DFT results

Formula & Symmetry & Functional & Energy of formation [eV per atom] \\
\hline
orthorhombic CaZnSO & Pmm2, No. 25 & MACE-MPA-0 (machine-learned potential) & -1.59 \\
rhombohedral Na5HCl4 & R-3m, No. 166 & DFT (r2SCAN) & -1.71 \\
orthorhombic LiTlSSe & I2_12_12_1, No. 24 & hybrid DFT (HSE06) & -0.72 \\
orthorhombic Pt3ZnPbSb & Amm2, No. 38 & DFT (r2SCAN) & -0.40 \\